crystal; symmetry; system; method; remark; result
SrCaRu₂O₆; P4/mmm; -; SCAN; doubtful: the run may have ended in a false, metastable or unconverged electronic or spin state; "electronic DOS in a window of about ±0.2 eV centered on the Fermi energy 0.859 states/eV per atom; near-EF spin polarization -2.41 %; maximum site-projected spin moment 0.063 μB"
Ir2NiCu2Al5; Cm; -; DFT-LDA; -; electronic DOS in a window of about ±0.2 eV centered on the Fermi energy 0.403 states/eV per atom
BaTaP₂; R3̄m; -; GGA-PBEsol; -; "electronic DOS in a window of about ±0.2 eV centered on the Fermi energy 0.545 states/eV per atom; avg. Fermi velocity vF 4.358 10⁵ m/s; Voigt–Reuss–Hill shear modulus 52.74 GPa; Hill Young's modulus EH 133.0 GPa; stiffness matrix element C11 148.5 GPa; stiffness matrix element C12 45.41 GPa"
S; P42/mnm; at 4 GPa; HSE06+D3(BJ); doubtful; "electronic DOS in a window of about ±0.2 eV centered on the Fermi energy 0.324 states/eV per atom; avg. Fermi velocity vF 9.333 10⁵ m/s"
Ti3NiS6; R-3; +1.6% biaxial strain in the (0001) plane; rSCAN; -; electronic DOS in a window of about ±0.2 eV centered on the Fermi energy 0.352 states/eV per atom
Co₆CAs₂; P3̄1m; 10 GPa; HSE; -; "electronic DOS in a window of about ±0.2 eV centered on the Fermi energy 0.306 states/eV per atom; near-EF spin polarization -32.31 %; maximum site-projected spin moment 1.894 μB"
3R-tantalum(IV) selenide; -; 8 GPa; r²SCAN+D3(BJ); -; "electronic DOS in a window of about ±0.2 eV centered on the Fermi energy 0.717 states/eV per atom; avg. Fermi velocity vF 3.127 10⁵ m/s"
NpAsTe; P4/nmm; -; PBEsol+SOC; -; "electronic DOS in a window of about ±0.2 eV centered on the Fermi energy 1.992 states/eV per atom; maximum site-projected spin moment 3.171 μB; largest magnitude of the atomic orbital moment μL 3.374 μB"
Ru3Co3Ni; I4mm; -4.5% biaxial strain in the (001) plane; r²SCAN; -; "electronic DOS in a window of about ±0.2 eV centered on the Fermi energy 1.022 states/eV per atom; near-EF spin polarization -14.21 %; maximum site-projected spin moment 2.019 μB"
tantalum mononitride (TaN); P6̄2m; uniaxial strain ε = +1% along [11̄00]; GGA-PBEsol; doubtful: the average over energy may be far from the value at the Fermi level itself, and can even change the other way; electronic DOS in a window of about ±0.2 eV centered on the Fermi energy 0.100 states/eV per atom
CsLiHg₄Bi₂; P3m1; same cell size and shape as CsNa₄LiBi₂; GGA-PBEsol; -; electronic DOS in a window of about ±0.2 eV centered on the Fermi energy 0.462 states/eV per atom
Ta₂Cu₃; I4/mmm; -; r²SCAN; -; electronic DOS in a window of about ±0.2 eV centered on the Fermi energy 0.810 states/eV per atom